In2Ga3Al3P8 (space group Pm), Si substituting for Al (site 2 of 3), 1 in 6 | r2SCAN+rVV10 (remark: doubtful: the moment doesn't fit the electron count, so bands are partly filled on this k-mesh) | net spin magnetisation per cell 0.546 μ_B | largest single-site spin moment (m_max) 0.068 μ_B
Ag4Al3 (space group Immm) | HSE06 | calculated bandgap 0.00 eV
Cs3K2AuAs2 (space group R-3m) | HSE06 | average electron effective mass 0.22 m_0
MgYAu4Al2 (space group R-3m), neutral Al vacancy, 32-atom cell, from the pure elements | AM05 (remark: doubtful: it includes the strain energy of another functional's geometry) | formation enthalpy 1.78 eV